crystal & functional & remark & Hf-F distance in the transition state (breaking bond) [Å] & F-H distance in the transition state (forming bond) [Å] & magnitude of the transition state's imaginary frequency (rigid slab) [cm-1] & net Bader charge on the adsorbate in the transition state [e] & zero-point correction to the forward barrier [eV] \\
\hline
reaction HfNF$_{3}$* + H* → HfNF$_{2}$* + HF* on the Hf/N-terminated HfN(100) surface & rev-vdW-DF2 & a much lower path may exist; the saddle is mainly another motion than the bond's breaking; a reactant or product has no intact minimum & 3.09 & 0.97 & 215 & -1.19 & 0.07 \\